r²SCAN gives Ga1 Sr8 Zn2 in C2/m a normalized volume derivative of the magnetic moment, (V/M)(dM/dV) of 0.92 and a bulk modulus (K) of 17.0 GPa.

r²SCAN predicts that Na2 Pb3 S6 Zr1 in C2/m has a ΔHf of -1.16 eV atom⁻¹.

r2SCAN+U gives F6 Na1 Ni1 Rb2 in I4/mmm an energy separation between the spin-up and spin-down valence band maxima of 0.88 eV and a conduction band edge splitting ΔEc between spin channels of 1.46 eV.

r2SCAN shifted to the HSE06 gap predicts that Cu1 Mg30 O32 Sr1 in P4/mmm has a refractive index perpendicular to the c axis at 589 nm of 1.67 and a n (E ∥ c, λ = 589 nm) of 1.68.